Task: estimate the RS-DDH result for CN₄Si₂ (Aea2).
Answer: theoretical band gap E_g 6.9 eV